{"formula": "alpha-Al2O3", "sg": "R-3c", "case": "Ga on Al's site next to Si on Al's site, charge 0, spin 1/2, about C3 symmetry, nucleus: O with 1 Si at 1.81 Å and 2 Al at 1.83 to 1.88 Å, 2.36 Å from the atom with the most spin, mean of 3 alike", "xc": "HSE06", "remark": "this charge is never the stable one", "Np↑ − Np↓ in the atom's PAW sphere [electrons]": 0.022}
{"formula": "amorphous InGaO_x (In/Ga = 2/1)", "case": "O atom (bonded to 2 In and 1 Ga; 3.71 Å from the defect) at interstitial H (charge -1; as a hydroxyl; nearest metals Ga at 2.4 Å, In at 2.5 Å, In at 2.7 Å, In at 2.7 Å and In at 2.8 Å)", "xc": "r2SCAN", "remark": "not checked against measurements; a learned potential made the glass; metals trap two of the electrons, and in HSE06 such forms are almost never as stable as charge +1; without the cell's charged background, about 0.2 eV higher per unit of positive charge; with the core hole its sign may differ", "initial-state O 1s binding energy relative to the average for oxygen in the defect-free film [eV]": -0.25, "defect-induced initial-state shift in the O 1s binding energy of the same atom [eV]": 0.05}
{"formula": "reaction cyclo[CCCHCHCHCH]* → CCHCHCHCHC* on Mo/Si-terminated tetragonal MoSi2(110)", "xc": "RPBE//rev-vdW-DF2", "activation energy from the adsorbed reactant [eV]": 2.21}
{"formula": "dissociation of gaseous VCl3(NCO) into VCl3 and NCO", "xc": "CCSD(T)//ωB97X-D3(BJ)", "remark": "not checked against measurements; some of this molecule's thresholds have a large triples correction", "bond dissociation energy at 0 K [eV]": 3.44}
{"formula": "perovskite-type SrHfO3 with 2 Na on the Sr sublattice and 1 vacancy on the O sublattice per 8 formula units", "case": "unstressed, most stable arrangement identified, Pm space group, pseudo-cubic notation with a ≤ b ≤ c", "xc": "PBEsol", "remark": "the same calculation in r2SCAN+rVV10 missed its lab check", "soft TO mode frequency for E ∥ a [cm^-1]": 73, "b-axis soft-mode frequency [cm^-1]": 204, "soft TO mode frequency for E ∥ c [cm^-1]": 89, "soft-mode fraction of the ionic dielectric constant along a": 0.15, "soft-mode dielectric strength normalised to the sum over all polar phonons (E ∥ b)": 0.16, "relative weight of the soft mode in the phonon part of the permittivity (E ∥ c)": 0.14}
{"formula": "splitting of the B(OH)2-OSi(OH)3 cluster (borosilicate glass model) at its B-O linkage by F⁻ in aqueous medium", "case": "plus 6 explicit H2O, etchant conc. 1 M, proceeding associatively", "xc": "ωB97M-V/C-PCM//B3LYP-D4", "remark": "this method missed its lab check; the change with temperature is unreliable", "log10(k_Eyring/s⁻¹) per bond at 80 °C with 1 mol/L etchant": 4.4}
{"formula": "tetragonal RuO2", "sg": "P42/mnm, No. 136", "case": "phosphorus interstitial (P_i), lowest-energy site, P coordinated by 3 O, host Ru atoms relaxed off their lattice sites, P2(g) reference", "xc": "r2SCAN", "remark": "not checked against measurements; run without spin, though r2SCAN would give the crystal moments", "dissolution energy neglecting zero-point vibrations [eV]": -1.10, "E_sol (with ZPE) [eV]": -1.01}
{"formula": "gaseous NbPhCl4⁺", "case": "doublet, cation of: tetrachloro(phenyl)niobium", "xc": "ωB97X-D3(BJ)", "stockholder (Hirshfeld) charge on Nb [e]": 0.76, "Hirshfeld fragment charge, C6H5 [e]": 0.47, "minimum Hirshfeld atomic charge q(Cl) [e]": -0.09, "maximum Cl partial atomic charge (Hirshfeld) [e]": -0.04, "spin population (Hirshfeld) of the niobium atom": 0.04, "Hirshfeld spin population of the Ph ligand": 0.77}
{"formula": "reactant complex of the gas-phase abstraction Ir(MeCp)(chd) + Cl → Ir(cyclo[CH2CHCHCHCHCH])(MeCp) + HCl", "case": "doublet; chd: 1,3-cyclohexadiene", "xc": "ωB97X-D3(BJ)", "entropy difference ΔS vs. free reactants (298 K, 1 bar) [J/(mol K)]": -111.2, "length of the additional Ir-Cl bond between the two reactants [Å]": 2.32, "Ir-Cl Mayer bond order (extra bond between the reactants)": 0.78, "Hirshfeld charge of the first reactant fragment [e]": 0.27, "total spin population on the atoms of the first reactant": 0.92}
{"formula": "HfSiO4", "sg": "I41/amd", "case": "La on Hf's site next to Y on Hf's site, charge 0, spin 1, about C1 symmetry, nucleus: La with 8 O at 2.29 to 2.48 Å, part of the defect, 4.84 Å from the atom with the most spin", "xc": "DD-PBE0 on HSE06 geometries", "remark": "the defect's images may have set the spin's place", "net spin within the atom's Voronoi cell [electrons]": 0.017}
{"formula": "p(2×2)-O on Ru(0001) at a quarter monolayer in hcp hollows", "case": "band of the antisymmetric deformation of CH3 bonded to Pt (4 modes per cell) at the reacting site after the step Pt(MeCp)Me3 → Pt(MeCp)Me2* + Me*, lateral cell size 1.0 nm²", "xc": "rev-vdW-DF2", "remark": "such values missed their lab check in r2SCAN+rVV10; the product may have lower forms", "intensity-weighted centroid of the harmonic frequencies [cm^-1]": 1401}
{"formula": "cubic AlSb", "sg": "F-43m, No. 216", "case": "Al-site Fe at the 30° Sb-core Shockley partial, Burgers vector 1/6⟨112⟩, line along ⟨110⟩, glide plane (111), core structure: glide set, with its core atoms paired along the line, one defect per 17.5 Å of line", "xc": "HSE06 on r2SCAN geometries", "remark": "the same calculation in r2SCAN missed its lab check in Si; includes the potential of a charged line, which depends on the cell", "Eb to the dislocation (Eb > 0 attractive), EF − E_VBM = 0.14 eV [eV]": 0.42, "Eb to the dislocation (Eb > 0 attractive), EF − E_VBM = 1.01 eV [eV]": 0.48}
{"formula": "otherwise H-passivated Ge(001)-2×1 surface", "case": "reaction SnCl2(g) → SnCl2* (addition to dangling bonds; the Sn atom bridges the two sites) at the two atoms of one dimer (bare Ge and bare Ge), 2.56 nm² slab cell", "xc": "transition-state theory on r2SCAN+rVV10", "remark": "this method missed its lab check on barriers; a barrierless path may exist; a lower path may exist", "log10 of the rate constant in s⁻¹ from the adsorbed state at 300 °C": 4.9, "log10 of the rate constant in s⁻¹ from the adsorbed state at 400 °C": 6.1, "log10 of the rate constant in s⁻¹ from the adsorbed state at 500 °C": 7.0}
{"formula": "BH2/Mo(110) with 2.3 acac nm⁻² preadsorbed", "case": "1.75 nm² cell, acac: acetylacetonate", "xc": "RPBE//rev-vdW-DF2", "remark": "the same calculation in rev-vdW-DF2 missed its lab check on clean surfaces; the layer rearranges into a higher form than its reference, and a lower one may exist; the layer has a lower arrangement that the search missed; the clean surface's cell may differ in width", "change in adsorption energy relative to the clean surface (positive = weaker binding) [eV]": 0.40}
{"formula": "SiC", "sg": "P63mc", "case": "Ni on Si's site at the threading edge (a-type) dislocation, 4H polytype, Burgers vector 1/3⟨11-20⟩, line along [0001], glide plane (1-100), lowest core structure found, one defect per 10.1 Å of line", "xc": "r2SCAN", "remark": "this method missed its lab check in Si; may not be converged with the cell's size; a better reconstructed core would probably bind less", "Eb to the dislocation (Eb > 0 attractive), EF − E_VBM = 0.69 eV [eV]": 2.74, "Eb to the dislocation (Eb > 0 attractive), EF − E_VBM = 1.38 eV [eV]": 2.53}
{"formula": "amorphous HfO2 on amorphous InGaZn4O7", "case": "O atom (bonded to 1 Zn at 1.99 Å and 3 In at 2.13 to 2.40 Å; 4.7 Å from the defect's centre; 4.4 Å into the amorphous InGaZn4O7 from the interface) at an O vacancy with added NH (charge 0; 1.2 Å into the amorphous InGaZn4O7 from the interface) in a stack", "xc": "PBEsol ΔSCF on HSE06 geometries", "remark": "atoms' shifts narrowly missed their lab check; one small model of the interface", "O 1s CLS vs. mean BE inside defect-free a-InGaZn4O7 [eV]": -0.11, "O 1s initial-state shift with respect to the average binding energy in the interior of the amorphous InGaZn4O7 without the defect [eV]": -0.02, "O 1s final-state shift, referenced to the mean peak position in the interior of the pristine amorphous InGaZn4O7 [eV]": -0.09}
{"formula": "clean Cu2O(111)", "case": "ordered monolayer of the carboxylic acid C12H24O3 (R-COOH → RCOO* + H*, R = 11-hydroxyundecyl, H* on a surface anion), molecular coverage 4.84 nm⁻², 3 per periodic cell", "xc": "optB88-vdW on rev-vdW-DF2 geometries", "remark": "this kind of calculation missed its lab check; such changes were mostly too negative; a non-stoichiometric surface may be more stable; not every molecule is bonded to the surface; protons moved, so the layer isn't quite the equation's product; includes a rearrangement of the surface", "work function change upon coating (vacuum level shift, no band bending) [eV]": -1.91}
{"formula": "2H-WS2", "case": "tantalum–nitrogen complex (Ta_W–N_S), 2H polytype, at the measured lattice, charge 0, Cs symmetry, atom: the defect's N, with 2 W and 1 Ta as neighbours", "xc": "r2SCAN", "on-site force constant along the stiffest axis (all other atoms fixed) [eV/Å²]": 19.6, "second-largest eigenvalue of the single-atom Hessian (all other atoms frozen) [eV/Å²]": 18.2, "on-site force constant along the softest direction (all other atoms fixed) [eV/Å²]": 17.1}
{"formula": "the gas-phase protolysis PtH2(MeCp)(CH3) + H2 → PtH3(MeCp) + CH4", "xc": "ωB97X-D3(BJ)", "activation entropy at 298 K and 1 bar relative to the separated reactants on the singlet surface [J/(mol K)]": -111.3, "ZPE(TS) − ΣZPE(isolated reactants) for the singlet path [kJ mol⁻¹]": 6.2}
{"formula": "NbSi2", "sg": "P6222", "case": "C migration by the interstitial mechanism", "xc": "r2SCAN+rVV10 on rescaled r2SCAN geometries", "remark": "not checked against measurements; by separate channels that join only at a higher energy", "diffusion barrier in the (001) plane without zero-point correction [eV]": 1.11, "diffusion barrier in the (001) plane with r2SCAN zero-point correction [eV]": 1.10}
{"formula": "amorphous SiO2 surface with 4.1 OH groups per nm²", "case": "band of the N-C stretch of CH2 bonded to C and N (mixed with the C-C stretch of CH3 bonded to C; 2 modes per cell) at the reacting site after the step O-H* + Hf(NEtMe)4 → O-Hf(NEtMe)3* + HNEtMe, lateral cell size 1.5 nm²", "xc": "r2SCAN+rVV10", "remark": "not checked against measurements; one small patch, and a learned potential made the glass; the product may have lower forms", "IIR per cell (E ⊥ surface) [km/mol]": 11}
{"formula": "2H-MoTe2", "case": "silver interstitial (Ag_i)", "xc": "HSE06", "remark": "a lower state may be missing; a further charge may be stable; this method missed its lab check", "highest stable charge q [e]": 1, "lowest stable charge state [e]": 0.00}
{"formula": "wurtzite AlN", "case": "titanium–carbon complex (Ti_Al–C_N), charge -1, spin 1/2, about Cs symmetry, nucleus: N with 3 Al at 1.85 to 1.86 Å and 1 Ti at 2.10 Å, 2.1 Å from the atom with the most spin", "xc": "r2SCAN on HSE06 geometries", "¹⁴N nuclear quadrupole coupling constant [MHz]": 0.34, "net spin within the atom's Voronoi cell [electrons]": 0.041}
{"formula": "amorphous Ga2O3", "case": "O atom (of those within 4 Å) whose 1s level changes most at an O vacancy (charge 0)", "xc": "HSE06 on r2SCAN geometries", "remark": "such values missed their lab check; a learned potential made the glass; some sites include a lasting rearrangement of the glass", "mean abs(C_Q) of ¹⁷O over 33 sites [MHz]": 5.54, "smallest magnitude of C_Q = e²qQ/h for ¹⁷O among 33 sites [MHz]": 2.67, "upper end of the range of ¹⁷O C_Q magnitudes across 33 sites [MHz]": 7.45, "1σ dispersion in the magnitude of C_Q (e²qQ/h) for ¹⁷O over 33 sites [MHz]": 1.07, "average of abs(C_Q) for oxygen-17 over the 28 sites where it is bound to 3 Ga [MHz]": 5.75}